DFT (r2SCAN) predicts that a neutral Ni vacancy (6-fold site) in CaCu5-type LaNi5 in P6/mmm (36-atom cell, La-rich) (remark: doubtful) has an E_form of 0.51 eV.
WC gives a neutral missing N atom (site 3 of 6) in InAl2N3 in P3m1, No. 156 (48-atom cell, from the pure elements) (remark: doubtful: it includes the strain energy of another functional's geometry) an E_form of 1.38 eV.
PBE+D3(BJ) gives a neutral In interstitial in In4GaP5 in Cm (30-atom cell, from the pure elements) (remark: doubtful: it includes the strain energy of another functional's geometry) an E_form of 2.91 eV.
MACE-MPA-0 (machine-learned potential) predicts that a neutral Si antisite on the Sn site (site 3 of 5) in SiSn in Cm, No. 8 (30-atom cell, Si-rich) has an E_form of 0.35 eV.